We ran r2SCAN+rVV10 on a (301) slab of orthorhombic trinickel boride (No. 62) (NSP calculation) and found that its WF is 5.08 eV.